Computed values

* 1T-SnSe$_{2}$, [11$\bar{2}$0], [0001] shear strain component = +1.12%: rVV10 (remark: doubtful: it relaxed to a cell whose proportions differ from the given one's by over 8%) strain energy E$_{s}$ 0.093 meV atom⁻¹, shearing stress 0.100 GPa
* BiSb$_{3}$O$_{8}$ in C2, under biaxial strain of +1% in the (001) plane: MS1 strain energy E$_{s}$ 1.796 meV atom⁻¹, ⟨σ$_{∥}$⟩ (tension positive) 2.232 GPa